1. cubic Fe4TaHf (F-43m): r2SCAN with spin–orbit coupling spin magnetisation 1.03 T
2. W3MoS8 (P-6m2): r2SCAN+rVV10 bulk modulus 60 GPa
3. hexagonal RhTb2Si3 (P6_3/mmc): r2SCAN states at the Fermi level 0.25 per eV per atom
4. monoclinic barium hexaselenohypodiphosphate (P2_1/c): r2SCAN+rVV10 bulk over shear modulus 2.20, longitudinal sound speed 3.12 km/s, transverse sound speed 1.66 km/s, mean sound speed 1.86 km/s, Debye temperature 181 K, minimum lattice thermal conductivity 0.38 W/(m K)
5. monoclinic PuUK2N4 (P2/m): r2SCAN sizes of spin moments (with spin-orbit coupling, Pu) 3.43 μB, net spin moment (with spin-orbit coupling) 3.82 μB per formula unit
6. monoclinic Sn5PbBr12 (C2/m), 119Sn Mössbauer spectrum: r2SCAN+rVV10 mean isomer shift against CaSnO3 or SnO2 4.27 mm/s
7. triclinic C8H12FN7O3 (P-1): r2SCAN+rVV10 computed least direct gap 3.29 eV
8. orthorhombic Bi3Ca2 (Immm): r2SCAN+rVV10 plasma frequency 4.94 eV, rms Fermi velocity 7.94 ×10⁵ m/s, resistivity times mean free path 19.0 ×10⁻¹⁶ Ω m², lowest plasma frequency 1.36 eV, highest plasma frequency 7.60 eV, resistivity times mean free path along best axis 8.64 ×10⁻¹⁶ Ω m²